First-principles data

At the r2SCAN level, Cl trapped at a vacancy of O in RuO2 (P42/mnm) (Cl next to 3 Ru and 5 O) (remark: run without spin, though r2SCAN would give the crystal moments) shows a shortest chlorine-ruthenium distance of 2.17 Å, a shortest chlorine-oxygen distance of 2.57 Å and an off-centre distance of chlorine from the closest ideal oxygen site (vacated) of 0.07 Å.